## FeGeMnRh in F$\bar{4}$3m, under biaxial strain of -1.6% in the (111) plane
DFT-LDA results
net magnetic moment: 1.01 μB/atom

## Ca2NiO4 in I4/mmm, spins alternating (101) planes
hybrid DFT (HSE06) results
remark: doubtful: the run may have ended in a false, metastable or unconverged electronic or spin state
net magnetic moment: 0.00 μB/atom

## CoFe$_{4}$NiPt$_{6}$ in P4/mmm, external pressure of 8 GPa
DFT (PBEsol) results
net magnetic moment: 1.29 μB/atom

## Co$_{3}$Fe$_{4}$Ni in I4/mmm, constrained to the Fe$_{4}$Ir$_{3}$Ni lattice
DFT (PBEsol) results
net magnetic moment: 2.01 μB/atom